V3Cu(010) (Cmmm), 7.8 Å thin film by vdW-DF-C09 => density of states within about 0.2 eV of the Fermi level 1.137 states/eV per atom
SrGaN (P4/nmm), (110) surface, 10.7 Å film by vdW-DF2 => density of states within about 0.2 eV of the Fermi level 0.208 states/eV per atom
SrPtAuSn2, (100) film, about 9 Å thick (on the ordered crystal's own axes), with Ge for the outermost Sn by HSE (remark: doubtful) => density of states within about 0.2 eV of the Fermi level 0.442 states/eV per atom
TaPd (P4/mmm) by LDA (VWN) => density of states within about 0.2 eV of the Fermi level 0.759 states/eV per atom, mean Fermi velocity 5.325 10⁵ m/s
MnNi3(0001) (P63/mmc), 8.1 Å thin film by r2SCAN+rVV10 => density of states within about 0.2 eV of the Fermi level 0.662 states/eV per atom, spin polarisation near the Fermi level -48.74 %, largest spin moment on one atom 3.900 μB
Ti6Al2C, (111)-oriented film, ca. 14 Å thick, in the ordered crystal's own setting, outermost Al sites occupied by Ga by r²SCAN => density of states within about 0.2 eV of the Fermi level 0.838 states/eV per atom, spin polarisation near the Fermi level -30.57 %, largest spin moment on one atom 0.687 μB
NbInS2, (11-20) film, about 8 Å thick by HSE => density of states within about 0.2 eV of the Fermi level 0.269 states/eV per atom
La3Co2Ge4(010) (C2/m), 8.3 Å thin film by GGA-PBEsol => density of states within about 0.2 eV of the Fermi level 0.912 states/eV per atom
Mg2PdAl(11-20) (P63/mmc), 10.9 Å thin film by GGA-PBEsol => density of states within about 0.2 eV of the Fermi level 0.514 states/eV per atom
TaIrSi(001) (Pnma), 10.9 Å thin film by GGA-PBEsol => density of states within about 0.2 eV of the Fermi level 0.657 states/eV per atom
Cu2GeSe2Te(100) (Imm2), 6.1 Å thin film by r²SCAN => density of states within about 0.2 eV of the Fermi level 0.500 states/eV per atom
post-perovskite CaIrO3(110), 9.0 Å thin film by BLYP (remark: doubtful) => density of states within about 0.2 eV of the Fermi level 0.488 states/eV per atom, largest spin moment on one atom 0.000 μB
SrIr2Si2, (100)-oriented film, ca. 8 Å thick, in the ordered crystal's own setting, outermost Ir sites occupied by Ni by HSE => density of states within about 0.2 eV of the Fermi level 0.495 states/eV per atom
Rh2Co4Pt (R3m), (11-20) surface, 6.5 Å film by GGA-PBEsol => density of states within about 0.2 eV of the Fermi level 1.319 states/eV per atom, spin polarisation near the Fermi level -31.47 %, largest spin moment on one atom 1.977 μB
TiPt5, (100)-oriented film, approx. thickness 10 Å, Cu instead of the outermost Pt by HISS => density of states within about 0.2 eV of the Fermi level 0.386 states/eV per atom
MnPdNiGa(100) (I-4m2), 3.8 Å thin film by GGA-PBEsol => density of states within about 0.2 eV of the Fermi level 0.506 states/eV per atom, largest spin moment on one atom 3.946 μB